First-principles data

## Ca5Ir3O12 [P-62m], Cl substituting for O (4-fold site), 1 in 24
r2SCAN-L results
mean density of states in a window of roughly ±0.4 eV centred on E$_{F}$: 0.535 states/eV per atom

## Co2PdNi [P-6m2], neutral Ni-on-Pd antisite, 36-atom cell
r²SCAN results
mean density of states in a window of roughly ±0.4 eV centred on E$_{F}$: 1.001 states/eV per atom
spin polarisation in the vicinity of the Fermi level: -71.15 %
net spin magnetisation per cell: 45.28 μB
largest local spin magnetic moment μ$_{spin}$: 2.071 μB

## HfNi$_{4}$Si$_{2}$ (hafnium nickel silicide) [P4$_{2}$/mnm, No. 136]
optB88-vdW results
mean density of states in a window of roughly ±0.4 eV centred on E$_{F}$: 0.743 states/eV per atom

## Ni-Au-Sn compound Ni$_{2}$AuSn$_{4}$ [R-3m, No. 166], point defect In$_{\mathrm{Au}}$, 1 in 4
r²SCAN results
mean density of states in a window of roughly ±0.4 eV centred on E$_{F}$: 0.372 states/eV per atom

## B2 PdCu [Pm-3m, No. 221], point defect Si$_{\mathrm{Cu}}$, 25% Si
r²SCAN results
mean density of states in a window of roughly ±0.4 eV centred on E$_{F}$: 0.367 states/eV per atom

## Y$_{8}$GaTe$_{4}$S$_{3}$ [R-3m, No. 166], point defect Se$_{\mathrm{Te}}$ (site 1 of 2), 1 in 8
GGA-PBEsol results
mean density of states in a window of roughly ±0.4 eV centred on E$_{F}$: 0.389 states/eV per atom

## Mg3Rh3In [R-3m], Ir substituting for Rh, 1 in 12
r2SCAN+D3(BJ)+SOC results
mean density of states in a window of roughly ±0.4 eV centred on E$_{F}$: 0.294 states/eV per atom

## Mo-Ag compound Mo$_{5}$Ag$_{2}$ [I4/mmm, No. 139]
GGA-PBEsol results
mean density of states in a window of roughly ±0.4 eV centred on E$_{F}$: 0.801 states/eV per atom

## Mg-Sc-Pt compound MgScPt [P31m, No. 157], point defect Au$_{\mathrm{Pt}}$ (next to 6 Mg and 3 Sc), 1 in 18
HISS results
mean density of states in a window of roughly ±0.4 eV centred on E$_{F}$: 0.522 states/eV per atom

## Co-Al compound Co$_{2}$Al$_{5}$ [P6$_{3}$/mmc, No. 194], point defect Ge$_{\mathrm{Al}}$ (next to 10 Al and 3 Co), 1 in 20
SOGGA results
mean density of states in a window of roughly ±0.4 eV centred on E$_{F}$: 0.288 states/eV per atom

## V-W-Ru compound VWRu$_{6}$ [P-6m2, No. 187]
LDA results
mean density of states in a window of roughly ±0.4 eV centred on E$_{F}$: 1.162 states/eV per atom

## Ta-Zn compound TaZn$_{2}$ [P6$_{3}$/mmc, No. 194], point defect Ga$_{\mathrm{Zn}}$ (6-fold site), 12.5% Ga
r²SCAN results
mean density of states in a window of roughly ±0.4 eV centred on E$_{F}$: 0.370 states/eV per atom

## Ti$_{2}$Pd$_{3}$Te$_{8}$Se$_{2}$ [P3m1, No. 156], point defect Nb$_{\mathrm{Ti}}$ (next to 3 Se and 3 Te), 1 in 6
rVV10 results
mean density of states in a window of roughly ±0.4 eV centred on E$_{F}$: 0.668 states/eV per atom

## Rh2Au3Zn4 [P-3m1]
LDA results
mean density of states in a window of roughly ±0.4 eV centred on E$_{F}$: 0.268 states/eV per atom

## Co-Ni-Cu compound Co$_{4}$Ni$_{3}$Cu$_{3}$ [P3m1, No. 156]
LDA results
mean density of states in a window of roughly ±0.4 eV centred on E$_{F}$: 0.982 states/eV per atom
spin polarisation in the vicinity of the Fermi level: -60.47 %
largest local spin magnetic moment μ$_{spin}$: 1.679 μB

## Hf$_{2}$NbGe (hafnium niobium germanide) [P4/mmm, No. 123]
optB88-vdW results
mean density of states in a window of roughly ±0.4 eV centred on E$_{F}$: 0.763 states/eV per atom

## Sr3Ni4Sb4 [I-42m]
r²SCAN results
mean density of states in a window of roughly ±0.4 eV centred on E$_{F}$: 0.620 states/eV per atom

## L12 TaCo3 [Pm-3m], Sn substituting for Ta, 1 in 8
r2SCAN+rVV10 results
mean density of states in a window of roughly ±0.4 eV centred on E$_{F}$: 0.865 states/eV per atom

## Ba-Sr-Zn compound BaSr$_{4}$Zn [P4/mmm, No. 123], point defect In$_{\mathrm{Zn}}$, 1 in 4
HISS results
mean density of states in a window of roughly ±0.4 eV centred on E$_{F}$: 0.996 states/eV per atom

## Sb$_{8}$Te$_{3}$ [C2/m, No. 12], point defect Sb$_{\mathrm{i}}^{0}$, 33-atom cell
r2SCAN+D4 results
mean density of states in a window of roughly ±0.4 eV centred on E$_{F}$: 0.282 states/eV per atom

## AlB2-type TiB2 [P6/mmm], Rh substituting for Ti, 1 in 8
GGA-PBEsol results
mean density of states in a window of roughly ±0.4 eV centred on E$_{F}$: 0.231 states/eV per atom

## ZrSi$_{2}$ (zirconium silicide) [C2/c, No. 15]
HSE results
mean density of states in a window of roughly ±0.4 eV centred on E$_{F}$: 0.221 states/eV per atom

## Ta-Nb-Pd-Pt compound Ta$_{6}$Nb$_{6}$Pd$_{3}$Pt [R3, No. 146]
GGA-PBEsol results
mean density of states in a window of roughly ±0.4 eV centred on E$_{F}$: 1.034 states/eV per atom
formation energy referenced to the R32 phases of Ta$_{3}$Nb$_{3}$Pt$_{2}$ and Ta$_{3}$Nb$_{3}$Pd$_{2}$: -0.210 meV/atom

## TaWMoSe$_{6}$ (tantalum tungsten molybdenum selenide) [Cm, No. 8], point defect V$_{\mathrm{Se}}^{0}$ (site 1 of 6), 27-atom cell
HSE results
mean density of states in a window of roughly ±0.4 eV centred on E$_{F}$: 0.268 states/eV per atom